PBEsol on HSE06 geometries gives the Li$_{Zn}$–V$_{Zn}$ complex in wurtzite OZn (charge -1, spin 1, about C1 symmetry, nucleus: Li with 4 O at 1.92 to 1.99 Å, part of the defect, 1.99 Å from the atom with the most spin) an a$_{iso}$(⁷Li) of -1.36 MHz, a dipolar HFCC A$_{dip}$ of ⁷Li (A∥ = A$_{iso}$ + 2A_dip) of 0.92 MHz, a ⁷Li quadrupolar coupling constant C$_Q$ of -0.08 MHz and a spin-up minus spin-down electron count in the atom's Voronoi cell of -0.002 electrons. r2SCAN on HSE06 geometries gives the Fe$_{Ga}$–Li$_{i}$ complex in β-Ga$_2$O$_3$ in #12 (charge +1, spin 5/2, on the Ga site with 6 O at a mean 2.00 Å, about C1 symmetry, nucleus: Li with 4 O at 1.74 to 2.23 Å and 3 Ga at 2.31 to 2.60 Å, part of the defect, 3.68 Å from the atom with the most spin) an a$_{iso}$(⁷Li) of 1.14 MHz, a dipolar HFCC A$_{dip}$ of ⁷Li (A∥ = A$_{iso}$ + 2A_dip) of 0.68 MHz, a ⁷Li quadrupolar coupling constant C$_Q$ of -0.42 MHz and a spin-up minus spin-down electron count in the atom's Voronoi cell of 0.007 electrons.